Calculated properties

compound, symmetry, case, functional, result
InGaB3Sb5, Cm, -, PET-MAD-S 1.6 (machine-learned potential), S-wave velocity of the polycrystalline material 2.795 km/s; Debye characteristic temperature from elastic data 325.8 K
TaMo4S6Se4, "Cm, No. 8", "I atom occupying a Se lattice site (site 2 of 4), site fraction 1/8", r2SCAN+D3(BJ), electronic density of states near the Fermi level (within about 0.4 eV) 0.147 states/eV per atom